Computed values

formula  case  functional  share of the assigned vibration in the band [%]
α-cristobalite SiO2(101) with 4.9 single silanols per nm²  band of the bend of OH bonded to Si (mixed with the Si-O stretch of OH bonded to Si; the higher in wavenumber of 2 such; one mode per cell) at the reacting site before the step O-SiH2I* + H2O → O-SiH2(OH)* + HI (earlier: SiH2I2 binds at O-H and loses I as HI), 1.6 nm² cell  r2SCAN+rVV10  42